Calculated properties

r²SCAN gives cubic MgTa₂N₄ (Fd3̄m) a magnetic moment of 0.00 μB/atom. r²SCANh predicts that monoclinic Ca₇PtGa₁₆Se₁₆S₁₆ (P2) has a volume of 23.8 Å³/atom.